## Pt1 S1 Se1, two-dimensional structure
PET-OMat-S+D3(BJ) (machine-learned potential) results
mean 2D Young's modulus: 60.37 N/m